Q: What does HISS give for the (110) surface of Pt2Ni3Al5 [P4/mmm] (6.3 Å film)?
A: The work function is 5.0 eV.

Q: What does HISS give for a slab model of the (110) surface of AgHfZr2 (about 9 Å thick)?
A: The work function is 4.0 eV.

Task: estimate the HSE06 result for the (010) surface of BaCu2P4 [Fddd] (12.6 Å film).
Answer: work function 3.6 eV

Task: estimate the PBEsol result for a nanosheet of Cl3V [P-31m] (1 layer).
Answer: work function 5.7 eV

Task: estimate the optPBE-vdW result for the BaIn5Ir2(100) surface [Immm] (10.9 Å film).
Answer: work function 4.0 eV

Task: estimate the MS-PBEl result for the Al4MgPd5(101) surface [P4/mmm] (8.9 Å film).
Answer: work function 4.1 eV

Q: What does PBEsol give for substitutional As on the C site in a sheet of CoC4N2H4Cl2 (1 in 8) (remark: doubtful)?
A: The work function is 4.4 eV.

Task: estimate the PBEsol result for the AlCoIrMn(110) surface [F-43m] (6.2 Å film).
Answer: work function 4.8 eV

Q: What does HSE06 give for the (110) surface of Cd2SSe [I41/amd] (5.9 Å film) (remark: doubtful: this k-mesh is coarse for a metal)?
A: The work function is 5.1 eV.

Task: estimate the SG4 result for the (110) surface of MgZnGa [C2/m] (11.1 Å film).
Answer: work function 4.3 eV

Task: estimate the PBEsol result for the (001) surface of IrNiO4 [P2/c] (5.0 Å film) (remark: doubtful).
Answer: work function 5.9 eV

Q: What does r2SCAN+rVV10 give for the (11-20) surface of VCo2NiSi5 [P3m1] (5.6 Å film) (remark: doubtful: the cells may differ in a second way, such as a distortion that only some of them made, so their differences needn't come from the stated change)?
A: The work function is 4.9 eV.

Task: estimate the PBEsol result for the (010) surface of MoPd5 [Cmmm] (11.6 Å film).
Answer: work function 4.7 eV

Task: estimate the r2SCAN+D3(BJ)-ATM result for the (100) surface of TiCu2 [Cmcm] (11.8 Å film).
Answer: work function 4.9 eV

Task: estimate the r2SCAN result for the AlAu(0001) surface [P63/mcm] (4.8 Å film) (remark: doubtful).
Answer: work function 4.6 eV

Q: What does PBEsol give for the CaGeZn(11-20) surface [P63/mmc] (6.4 Å film)?
A: The work function is 4.1 eV.

Task: estimate the TM result for a nanosheet of ClSc [R-3m] (1 layer).
Answer: work function 4.4 eV

Task: estimate the r2SCAN result for substitutional Br on the Se site (site 2 of 3) in a sheet of Hf2PtSe3Te3 (1 in 9) (remark: doubtful).
Answer: work function 5.3 eV

Task: estimate the HSE12 result for the (110) surface of Fe2Pd8Au [C2/m] (11.2 Å film).
Answer: work function 4.5 eV

Task: estimate the r2SCAN result for the Al2PdPt8(001) surface [C2/m] (11.9 Å film).
Answer: work function 5.0 eV

Task: estimate the PBEsol result for the BaInPt2(11-20) surface [R-3m] (4.6 Å film).
Answer: work function 3.9 eV

Q: What does PBEsol give for the MgN5Ti4(010) surface [Immm] (6.3 Å film)?
A: The work function is 3.0 eV.

Q: What does PBEsol give for the Ba2O3Pd(001) surface [Immm] (6.6 Å film)?
A: The work function is 2.3 eV.

Task: estimate the r2SCAN+rVV10 result for the (100) surface of MgY2Ga2 [P4/mbm] (14.6 Å film).
Answer: work function 3.3 eV